Computed values

- W(110)-(2×1)-O (0.5 ML, threefold hollow sites), HfCl4 adsorbed on a full inhibitor layer of (dimethylamino)trimethylsilane (bound by SiMe3(NMe2) → SiC3H9* + C2H6N*; 1.2 per nm²), less one molecule per cell,, 1.70 nm² cell, gas at 10 Pa: transition-state theory on rev-vdW-DF2//r2SCAN+rVV10 (remark: not checked against measurements; with estimated vibrations) log10(equilibrium coverage) of the molecularly adsorbed species at 250 °C, as a fraction of sites and with reactions neglected 0.0